Q: What does HSE give for K on La's site in hexagonal La2O3 (P-3m1) (remark: this charge state isn't settled)?
A: The d_min(K–O), q = +2 is 2.44 angstrom, the off-center distance of the K dopant, charge state +2 is 0.24 angstrom, the d_min(K–O), q = +1 is 2.49 angstrom, the off-center distance of the K dopant, charge state +1 is 0.55 angstrom, the d_min(K–O), q = 0 is 2.42 angstrom and the off-center distance of the K dopant, charge state 0 is 0.24 angstrom.

Task: estimate the HSE result for K on Hf's site in HfZrO4 (P21) (an ordered alloy).
Answer: d_min(K–O), q = -3 2.29 angstrom and off-center distance of the K dopant, charge state -3 0.10 angstrom